In<sub>2</sub>Au<sub>3</sub>Sc<sub>2</sub> (R-3m, no. 166)
functional: PBEsol
lowest zone-centre optic mode frequency (negative when imaginary): 39.50 cm-1

Al<sub>2</sub>Mg<sub>2</sub>S<sub>2</sub>Se<sub>3</sub> (P-3m1, no. 164)
functional: rVV10
elastic stiffness constant C<sub>13</sub>: 16.12 GPa
elastic stiffness constant C<sub>33</sub>: 60.70 GPa
elastic stiffness constant C<sub>44</sub>: 12.77 GPa
isotropic Poisson ratio (VRH): 0.274

YAuO2 (R-3m)
functional: HISS+SOC
calculated band gap E<sub>g</sub>: 3.60 eV

MoCu<sub>3</sub>N<sub>4</sub> (Pmn2<sub>1</sub>, no. 31)
functional: HISS
calculated band gap E<sub>g</sub>: 0.00 eV

CdHgSe<sub>2</sub> (Pmc2<sub>1</sub>, no. 26)
functional: HSE06
heat of formation: -0.54 eV/atom

Al<sub>6</sub>Pt<sub>4</sub>RhNi (I4/mmm, no. 139)
functional: PBEsol
V/N: 13.8 Å³/atom

corundum-type In<sub>2</sub>O<sub>3</sub>
functional: r²SCAN
heat of formation: -1.83 eV/atom
measured: formation enthalpy = -925.92 kJ/mol, or -1.9193 eV/atom (α, 298 K)

AuPtPdTi (I-4m2, no. 119)
functional: PBEsol
remark: without LO-TO splitting
highest-frequency Γ mode without LO–TO splitting: 215 cm-1